At the HSE level, interstitial Pt in wurtzite GaN (P63mc) (charge +3, spin 1/2, about C1 symmetry, nucleus: Ga with 4 N at 1.82 to 2.08 Å and 1 Pt at 2.40 Å, 2.4 Å from the atom with the most spin) (remark: this charge is never the stable one; the isotropic part lacks core polarization) shows a ⁶⁹Ga principal hyperfine coupling constant (smallest in magnitude) of -29.6 MHz, a ⁶⁹Ga A-tensor eigenvalue of intermediate magnitude of -32.8 MHz and a ⁶⁹Ga A-tensor eigenvalue of largest magnitude of -34.2 MHz.